DFT results

r2SCAN+rVV10 predicts that ordered SrMg<sub>0.5</sub>Zn<sub>0.5</sub>F<sub>4</sub> (space group Cm) has a density of 4.35 g/cm3, a decomposition energy (negative if stable) of 16 meV per atom and an E<sub>coh</sub> of 4.96 eV/atom.
r2SCAN+rVV10 predicts that Au<sub>2</sub>ZrBr<sub>6</sub> (space group C2/m) has a density of 5.94 g/cm3, a decomposition energy (negative if stable) of 76 meV per atom and an E<sub>coh</sub> of 3.35 eV/atom.
optB86b-vdW gives Y3PtTeBr2 (space group R3m) a density of 6.35 g/cm3, a decomposition energy (negative if stable) of 39 meV per atom and a DOS at E<sub>F</sub> of 0.64 per eV per atom.
r2SCAN+rVV10 predicts that KLaPt<sub>4</sub> (space group F-43m) has a density of 13.71 g/cm3, a decomposition energy (negative if stable) of -53 meV per atom, an E<sub>coh</sub> of 5.73 eV/atom and a DOS at E<sub>F</sub> of 0.68 per eV per atom.
r²SCAN gives YPd<sub>2</sub>Si (space group Pnma) a density of 7.82 g/cm3, a decomposition energy (negative if stable) of -12 meV per atom, an E<sub>coh</sub> of 5.25 eV/atom and a DOS at E<sub>F</sub> of 0.36 per eV per atom.
r2SCAN+rVV10 gives CuThNS (space group P4/nmm) a density of 8.52 g/cm3, a decomposition energy (negative if stable) of 31 meV per atom and an E<sub>coh</sub> of 6.11 eV/atom.
r²SCAN predicts that ThPd<sub>2</sub> (space group I4/mmm) has a density of 11.76 g/cm3, a decomposition energy (negative if stable) of -8 meV per atom, an E<sub>coh</sub> of 5.63 eV/atom and a DOS at E<sub>F</sub> of 0.37 per eV per atom.
r²SCAN gives AcPaO4 (space group R-3m) a density of 9.69 g/cm3 and an E<sub>coh</sub> of 7.49 eV/atom.
r²SCAN predicts that CrB-type WB has a density of 15.62 g/cm3, a decomposition energy (negative if stable) of 15 meV per atom, an E<sub>coh</sub> of 7.44 eV/atom and a DOS at E<sub>F</sub> of 0.38 per eV per atom. Experimentally, it has a density of 16 g/cm³ (β). Experimentally, WB (tetragonal, I41/amd) has a cohesive energy of 7.73 eV per atom (atomization energy from thermochemical data at 298 K).
r2SCAN+rVV10 predicts that LiIrP (space group P4/nmm) has a density of 8.52 g/cm3, an E<sub>coh</sub> of 4.91 eV/atom and a DOS at E<sub>F</sub> of 0.45 per eV per atom.
r²SCAN gives elpasolite Cs<sub>2</sub>LiLuCl<sub>6</sub> a density of 3.88 g/cm3, a decomposition energy (negative if stable) of -18 meV per atom and an E<sub>coh</sub> of 3.95 eV/atom.
r2SCAN+rVV10 predicts that Rb<sub>2</sub>RaO<sub>2</sub> (space group P-3m1) has a density of 5.73 g/cm3, a decomposition energy (negative if stable) of 36 meV per atom and an E<sub>coh</sub> of 3.49 eV/atom.
r²SCAN gives ZnZrTa<sub>2</sub>O<sub>8</sub> (space group P2) a density of 7.67 g/cm3, a decomposition energy (negative if stable) of 7 meV per atom and an E<sub>coh</sub> of 6.84 eV/atom.
r2SCAN+rVV10 predicts that BaThAu<sub>4</sub> (space group P6/mmm) has a density of 12.53 g/cm3, a decomposition energy (negative if stable) of 19 meV per atom, an E<sub>coh</sub> of 4.72 eV/atom and a DOS at E<sub>F</sub> of 0.66 per eV per atom.
r²SCAN predicts that NiGaGe (space group F-43m) has a density of 7.51 g/cm3, a decomposition energy (negative if stable) of 30 meV per atom, an E<sub>coh</sub> of 4.06 eV/atom and a DOS at E<sub>F</sub> of 0.33 per eV per atom.
r2SCAN+rVV10 gives Ti<sub>4</sub>Bi<sub>2</sub>H (space group I4/mmm) a density of 8.33 g/cm3, a decomposition energy (negative if stable) of -34 meV per atom, an E<sub>coh</sub> of 4.21 eV/atom and a DOS at E<sub>F</sub> of 0.55 per eV per atom.
r²SCAN predicts that Na<sub>2</sub>BaMgV<sub>2</sub>O<sub>8</sub> (space group P-3m1) has a density of 3.84 g/cm3, a decomposition energy (negative if stable) of -22 meV per atom and an E<sub>coh</sub> of 5.49 eV/atom.
r²SCAN gives NbAsSe<sub>2</sub> (space group R-3m) a density of 5.59 g/cm3, a decomposition energy (negative if stable) of 0 meV per atom, an E<sub>coh</sub> of 4.34 eV/atom and a DOS at E<sub>F</sub> of 0.33 per eV per atom.
GGA-PBE predicts that Pt2Ag (space group Fd-3m) has a density of 15.77 g/cm3, a decomposition energy (negative if stable) of 62 meV per atom, an E<sub>coh</sub> of 4.50 eV/atom and a DOS at E<sub>F</sub> of 0.41 per eV per atom.
r²SCAN gives NpSb (space group Fm-3m) a density of 9.28 g/cm3, a decomposition energy (negative if stable) of -84 meV per atom, an E<sub>coh</sub> of 4.43 eV/atom and a DOS at E<sub>F</sub> of 0.19 per eV per atom.
r2SCAN+rVV10 predicts that LiYTe<sub>2</sub> (space group I4<sub>1</sub>/amd) has a density of 5.07 g/cm3, a decomposition energy (negative if stable) of 26 meV per atom and an E<sub>coh</sub> of 4.24 eV/atom.
r²SCAN gives ScHf<sub>10</sub>N<sub>12</sub> (space group R3m) a density of 12.25 g/cm3, a decomposition energy (negative if stable) of 74 meV per atom, an E<sub>coh</sub> of 7.31 eV/atom and a DOS at E<sub>F</sub> of 0.11 per eV per atom.
r²SCAN predicts that YGa (space group Pm-3m) has a density of 5.81 g/cm3, an E<sub>coh</sub> of 4.13 eV/atom and a DOS at E<sub>F</sub> of 0.38 per eV per atom.
r²SCAN gives Mo<sub>12</sub>Al<sub>3</sub>Si (space group Pmmm) a density of 8.73 g/cm3, a decomposition energy (negative if stable) of -3 meV per atom, an E<sub>coh</sub> of 5.47 eV/atom and a DOS at E<sub>F</sub> of 0.50 per eV per atom.
r2SCAN+rVV10 predicts that ZnNiF<sub>6</sub> (space group P2<sub>1</sub>/c) has a density of 4.46 g/cm3, a decomposition energy (negative if stable) of 10 meV per atom and an E<sub>coh</sub> of 3.57 eV/atom.
r²SCAN predicts that MgCuSb (space group Pnma) has a density of 5.94 g/cm3, a decomposition energy (negative if stable) of 91 meV per atom, an E<sub>coh</sub> of 2.96 eV/atom and a DOS at E<sub>F</sub> of 0.09 per eV per atom.
r2SCAN+rVV10 predicts that Th<sub>2</sub>COF<sub>2</sub> (space group P-4m2) has a density of 9.10 g/cm3, a decomposition energy (negative if stable) of 8 meV per atom and an E<sub>coh</sub> of 7.29 eV/atom.
vdW-DF-cx gives Ca<sub>3</sub>O(OH)<sub>4</sub> (space group R-3m) a density of 2.57 g/cm3 and a decomposition energy (negative if stable) of 9 meV per atom.
r2SCAN+rVV10 predicts that 1T-HfS<sub>2</sub> has a density of 6.00 g/cm3, a decomposition energy (negative if stable) of -87 meV per atom and an E<sub>coh</sub> of 6.09 eV/atom. Experiment gives it a density of 6.03 g/cm³ (hexagonal, theoretical density).
r²SCAN gives Ir<sub>6</sub>BeSn<sub>5</sub>B (space group P-6) a density of 13.45 g/cm3, a decomposition energy (negative if stable) of 351 meV per atom, an E<sub>coh</sub> of 5.31 eV/atom and a DOS at E<sub>F</sub> of 0.39 per eV per atom.
GGA-PBE predicts that LuZr<sub>3</sub> (space group Pm-3m) has a density of 7.68 g/cm3, a decomposition energy (negative if stable) of 79 meV per atom, an E<sub>coh</sub> of 5.61 eV/atom and a DOS at E<sub>F</sub> of 1.59 per eV per atom.
r2SCAN+rVV10 predicts that Zr2MoRh (space group Fm-3m) has a density of 8.95 g/cm3, a decomposition energy (negative if stable) of 34 meV per atom, an E<sub>coh</sub> of 6.39 eV/atom and a DOS at E<sub>F</sub> of 0.75 per eV per atom.